Simulation summary

## orthorhombic HSScSe (Cmc2$_{1}$)
r2SCAN+rVV10 results
ΔH$_{f}$: -1.34 eV/atom

## tetragonal BaLi$_{2}$Se$_{4}$Si (I-42m)
r²SCAN results
ΔH$_{f}$: -1.43 eV/atom

## trigonal Fe$_{3}$NiPt$_{2}$ (P3m1)
OFR2 results
remark: doubtful: it includes the strain energy of another functional's geometry
ΔH$_{f}$: 0.01 eV/atom

## tetragonal Ag$_{4}$Ni$_{5}$ (I4/m)
r²SCAN results
ΔH$_{f}$: 0.31 eV/atom

## monoclinic MoNi$_{4}$Ru$_{2}$Si$_{10}$W (C2)
r²SCAN results
ΔH$_{f}$: -0.26 eV/atom

## monoclinic CuRu$_{3}$Ti$_{4}$ (C2/m)
BEEF-vdW results
remark: doubtful: it includes the strain energy of another functional's geometry
ΔH$_{f}$: -0.56 eV/atom

## CdCuO2 (I-42d)
r2SCAN-L results
remark: doubtful: it includes the strain energy of another functional's geometry
ΔH$_{f}$: -0.81 eV/atom

## hexagonal hafnium diselenide (P6$_{3}$/mmc)
HSE06+D3(BJ) results
ΔH$_{f}$: -1.35 eV/atom

## orthorhombic AuCuIn$_{2}$Ni$_{2}$ (Cmmm)
GGA-PBEsol results
ΔH$_{f}$: -0.02 eV/atom

## trigonal B$_{2}$N$_{3}$P$_{3}$Sb$_{4}$ (P3m1)
rVV10 results
ΔH$_{f}$: 0.56 eV/atom

## triclinic C$_{4}$H$_{4}$Cl$_{2}$ (P-1)
r2SCAN+D4 results
remark: doubtful: it includes the strain energy of another functional's geometry
ΔH$_{f}$: -0.08 eV/atom

## HfZrSnSe6 (P3m1)
PET-OMat-S (machine-learned potential) results
ΔH$_{f}$: -0.73 eV/atom

## Ag2ZnSnSTe3 (Cm)
PET-MAD-S 1.6+D3(BJ) (machine-learned potential) results
ΔH$_{f}$: -0.30 eV/atom

## rhombohedral BaBiO$_{6}$ScSr (R3)
HSE results
ΔH$_{f}$: -2.51 eV/atom

## trigonal Ga$_{2}$Li$_{2}$MgSr (P-3m1)
OFR2 results
remark: doubtful: it includes the strain energy of another functional's geometry
ΔH$_{f}$: -0.27 eV/atom

## trigonal GeS$_{2}$Se$_{2}$W (P-3m1)
r²SCAN results
remark: doubtful: it includes the strain energy of another functional's geometry
ΔH$_{f}$: -0.29 eV/atom